Calculated properties

| crystal | space group | case | method | result |
|---|---|---|---|---|
| triclinic KBa<sub>8</sub>Cu<sub>3</sub>(AsO<sub>4</sub>)<sub>7</sub>(SO<sub>4</sub>) | #1 | - | r2SCAN+U | ΔE<sub>f</sub> -2.20 eV per atom |
| cubic perovskite strontium stannate | - | (100) surface plane | r²SCAN | specific surface energy 1.26 J m-2 |
| BiGaF8 | P-1 | (001) surface | HSE06, as a correction to r2SCAN+rVV10 | HSE06 depth of the valence band maximum below the vacuum level 12.30 eV; EA (HSE06, most stable surface) 7.23 eV |
| tetragonal AuAs | #131 | - | r²SCAN | ΔE<sub>f</sub> -0.03 eV per atom |
| trigonal ZrTi<sub>3</sub>C<sub>2</sub> | #164 | - | r²SCAN | mass density 4.99 g/cm^3; formation energy with respect to competing phases 78 meV per atom; atomisation energy per atom 6.50 eV per atom; electronic DOS g(E<sub>F</sub>) 0.55 per eV per atom |
| MgIn14RuO24 | C2 | - | r²SCAN | modulus of elasticity in shear 63 GPa; elastic modulus 169 GPa |
| CoNi7Si8 | P-1 | (01-1) surface, no spin | r²SCAN | specific surface energy 2.05 J m-2 |
| trigonal Al<sub>35</sub>NbN<sub>36</sub> | #156 | - | r²SCAN | average volume per atom 10.5 Å3/atom |
| tetragonal Hf<sub>2</sub>Sb | #139 | (001) surface plane | GGA-PBEsol | electron work function 3.46 eV |
| tetragonal Hg<sub>4</sub>CdTeS<sub>4</sub> | #82 | - | r2SCAN+rVV10 | bulk modulus 56 GPa |
| cubic Mg<sub>31</sub>BeSe<sub>32</sub> | #215 | - | HSEsol | mass density 3.34 g/cm^3; formation energy with respect to competing phases 37 meV per atom |
| cubic Na<sub>2</sub>O (sodium oxide) | #225 | - | r²SCAN | magnetic moment 0.00 μB per atom |